r2SCAN gives orthorhombic CsNbWO₆ (Imma) (ε_biax = +3% in the (100) plane) a hole effective mass (harmonic mean over directions) of 1.628 m0, an energy relative to the unstrained structure of 23.70 meV per atom and a ⟨σ∥⟩ (tension positive) of 7.875 GPa. LDA predicts that cubic Tl₂SeBr₆ (Fm-3m) (remark: doubtful) has a hole effective mass (harmonic mean over directions) of 1.107 m0.